DFT results

Calculations on an isolated neutral Ne–In atom pair (b = 0 trajectory on the lowest electronic state found, as a function of relative translational energy) with scalar-relativistic ωB97M-V (remark: not checked against measurements) yield a distance of closest approach (at 1 eV) of 2.086 Å, a distance of closest approach (at 3 eV) of 1.788 Å, a distance of closest approach (at 10 eV) of 1.487 Å, a distance of closest approach (at 30 eV) of 1.238 Å, a distance of closest approach (at 100 eV) of 0.973 Å and a distance of closest approach (at 300 eV) of 0.720 Å.

Calculations on an isolated neutral Mg–Ni atom pair (b = 0 trajectory on the lowest electronic state found, as a function of relative translational energy) with scalar-relativistic MP2 (remark: not checked against measurements; less sure, as one determinant describes the pair poorly) yield a distance of closest approach (at 30 eV) of 1.113 Å.

Calculations on an isolated pair of neutral Ca and Cs atoms (lowest electronic state found, head-on collision, by centre-of-mass energy) with scalar-relativistic ωB97M-V (remark: not checked against measurements) yield a distance of closest approach (at 1000 eV) of 0.611 Å and a distance of closest approach (at 3000 eV) of 0.4207 Å.

With scalar-relativistic Hartree-Fock, we obtain for an isolated neutral Zn–Hg atom pair (b = 0 trajectory on the lowest electronic state found, as a function of relative translational energy) (remark: not checked against measurements) a distance of closest approach (at 1 eV) of 2.462 Å, a distance of closest approach (at 3 eV) of 2.077 Å, a distance of closest approach (at 10 eV) of 1.729 Å, a distance of closest approach (at 30 eV) of 1.444 Å, a distance of closest approach (at 100 eV) of 1.161 Å and a distance of closest approach (at 300 eV) of 0.910 Å.

With scalar-relativistic CCSD(T), we obtain for an isolated neutral B–C atom pair (b = 0 trajectory on the lowest electronic state found, as a function of relative translational energy) (remark: not checked against measurements) a distance of closest approach (at 1 eV) of 1.064 Å, a distance of closest approach (at 3 eV) of 1.017 Å, a distance of closest approach (at 10 eV) of 0.902 Å, a distance of closest approach (at 100 eV) of 0.4935 Å, a distance of closest approach (at 300 eV) of 0.3156 Å and a distance of closest approach (at 1000 eV) of 0.1769 Å.

With scalar-relativistic ωB97M-V, we obtain for an isolated pair of neutral Rh and I atoms (lowest electronic state found, head-on collision, by centre-of-mass energy) (remark: not checked against measurements) a distance of closest approach (at 1 eV) of 1.942 Å, a distance of closest approach (at 3 eV) of 1.861 Å, a distance of closest approach (at 10 eV) of 1.695 Å, a distance of closest approach (at 30 eV) of 1.487 Å, a distance of closest approach (at 100 eV) of 1.225 Å and a distance of closest approach (at 300 eV) of 0.975 Å.

Calculations on an isolated neutral Fe–Rb atom pair (b = 0 trajectory on the lowest electronic state found, as a function of relative translational energy) with scalar-relativistic PBE0 (remark: not checked against measurements) yield a distance of closest approach (at 1000 eV) of 0.578 Å and a distance of closest approach (at 3000 eV) of 0.3997 Å.

With scalar-relativistic ωB97M-V, we obtain for an isolated pair of neutral Cs and Re atoms (lowest electronic state found, head-on collision, by centre-of-mass energy) (remark: not checked against measurements; lacks spin-orbit coupling, which matters here) a distance of closest approach (at 1 eV) of 2.435 Å, a distance of closest approach (at 3 eV) of 2.144 Å, a distance of closest approach (at 10 eV) of 1.836 Å, a distance of closest approach (at 30 eV) of 1.577 Å and a distance of closest approach (at 100 eV) of 1.282 Å.

With scalar-relativistic Hartree-Fock, we obtain for an isolated neutral N–Ge atom pair (b = 0 trajectory on the lowest electronic state found, as a function of relative translational energy) (remark: not checked against measurements) a distance of closest approach (at 1000 eV) of 0.3843 Å and a distance of closest approach (at 3000 eV) of 0.2392 Å.

Calculations on an isolated neutral Ge–Sb atom pair (b = 0 trajectory on the lowest electronic state found, as a function of relative translational energy) with scalar-relativistic Hartree-Fock (remark: not checked against measurements) yield a distance of closest approach (at 1 eV) of 2.050 Å, a distance of closest approach (at 3 eV) of 1.910 Å, a distance of closest approach (at 10 eV) of 1.674 Å, a distance of closest approach (at 30 eV) of 1.421 Å, a distance of closest approach (at 100 eV) of 1.134 Å and a distance of closest approach (at 300 eV) of 0.898 Å.

Calculations on an isolated neutral Cu–Hf atom pair (b = 0 trajectory on the lowest electronic state found, as a function of relative translational energy) with scalar-relativistic LDA (remark: not checked against measurements) yield a distance of closest approach (at 300 eV) of 0.852 Å, a distance of closest approach (at 1000 eV) of 0.645 Å and a distance of closest approach (at 3000 eV) of 0.4712 Å.

Calculations on an isolated neutral Mo–Sn atom pair (b = 0 trajectory on the lowest electronic state found, as a function of relative translational energy) with scalar-relativistic ωB97M-V (remark: not checked against measurements) yield a distance of closest approach (at 1 eV) of 2.089 Å, a distance of closest approach (at 3 eV) of 1.963 Å, a distance of closest approach (at 10 eV) of 1.754 Å, a distance of closest approach (at 30 eV) of 1.513 Å, a distance of closest approach (at 100 eV) of 1.211 Å and a distance of closest approach (at 300 eV) of 0.945 Å.